Calculated properties

bare NiSi(010), in the setting Pnma, whose b is the shortest axis, Si atom (bonded to 4 O) of intact adsorbed Si(OEt)4, coverage 0.44 per nm² | r2SCAN+rVV10 (remark: the thin slab distorts; the surface is metastable, as it has a lower form) | shortest Si–O bond length: 1.61 Å | maximum bond distance r_max(Si–O): 1.68 Å | z − z(top heavy atom of the adsorbate-free surface): 2.7 Å
wurtzite AlN carrying Ca on the cation sublattice at 2.08% site occupancy and O on the anion sublattice at 2.08% site occupancy, no applied stress, one quasirandom Al₄₇CaN₄₇O supercell, single-domain homogeneous reversal by way of the h-BN-type structure | r²SCAN (remark: the same calculation in r2SCAN+rVV10 missed its lab check; real films switch at far lower fields) | forward intrinsic coercive field (maximum-slope estimate from the switching path): 31.4 MV/cm | intrinsic coercive field from the maximum slope of the switching path, backward: 31.4 MV/cm